DFT (PBEsol) run on (010) PbCd₂ZnSe₄ surface (#8), 6.4 Å thick film finished: surface energy = 0.24 J/m²
SevenNet-l3i5+D3(BJ) (machine-learned potential) run on InGa₃Te₂Se₂ (#8) finished: shear modulus (Hill average) = 9.80 GPa, Young's modulus (Hill average) = 26.13 GPa, Poisson's ratio (Hill average) = 0.334
HSE06 hybrid DFT run on ZrAu2Al2 (P4/nmm), (100) surface, 4.1 Å film finished: density of states within about 0.2 eV of the Fermi level = 0.574 states/eV per atom
rev-vdW-DF2 run on Se₄TeO (#5) finished: reflectance at 589 nm = 48.23 %, extinction coefficient at 589 nm = 2.060, refractive index at 193 nm = 1.502, extinction coefficient at 193 nm = 1.252
r2SCAN meta-GGA run on PdSi3P2 (P1), As substituting for Si (site 6 of 6), 1 in 18 finished: substitution energy = 1.05 eV
HSE06+D3(BJ) run on Nb₂CSe₂ (#12) finished: density of states within about 0.4 eV of the Fermi level = 0.189 states/eV per atom
BEEF-vdW run on Sc3Pt2Ga3, (10-10) film, about 12 Å thick (on the ordered crystal's own axes) finished: work function = 3.84 eV
DD-RSH-CAM run on Sr₃SiO₅ (strontium oxyorthosilicate) (#130) finished: calculated widest gap near the Fermi level = 7.314 eV, calculated gap between filled and empty levels = 7.314 eV